Simulation summary

ZnSb2 (P-3m1) was studied in PET-OMat-S (machine-learned potential), where its cell volume per atom equals 25.1 Å³/atom.
C₄H₉NO₂Se (P-1) was studied in HSE06+D3(BJ), where its calculated direct band gap equals 5.213 eV and its hole effective mass (harmonic mean over directions) equals 2.535 m0.
Within PBEsol, HfSnMo₂O₁₀ (P-1) is found to have a Voigt–Reuss–Hill shear modulus of 21.82 GPa, an E_VRH of 54.42 GPa, a Poisson's ratio νH in the Hill approximation of 0.247, a vL (polycrystal) of 3.743 km s⁻¹ and a S-wave velocity of the polycrystalline material of 2.170 km s⁻¹.
Within HSE06+D3, C7H5IO2 (P21) is found to have a calculated Eg of 3.19 eV.
Within PBEsol, Pb₄SnSe₂Te₃ (R3m) (at 1 GPa) is found to have a calculated Eg of 0.19 eV.
IrAuF₆ (R-3) was studied in PBEsol, where its cell volume per atom equals 14.0 Å³/atom.
Within HSE06, Na₂Se₅ (C2/m) (+2.25% shear strain between [001] and [010]) is found to have a calculated Eg of 1.12 eV.
TaAu₂Cu (P4/mmm) was studied in r²SCAN, where its E_form equals -0.06 eV per atom.